Computed values

amorphous-phase InGaZnO4, H atom (neighbours Ga at 1.63 Å (which has 3 O), In at 2.13 Å (5 O); nearest O at 2.70 and 2.80 Å) at an O vacancy holding one H (charge +1; as H on metal; the missing O was bonded to 2 In, 1 Ga and 1 Zn; nearest metals Ga at 1.7 Å, In at 2.4 Å, Zn at 2.6 Å, In at 2.8 Å and Zn at 3.2 Å) by LAK on r²SCAN geometries (remark: such values missed their lab check, which had only other elements; a learned potential made the glass) -> ²H C_Q 0.074 MHz, asymmetry parameter of the nuclear quadrupole interaction 0.11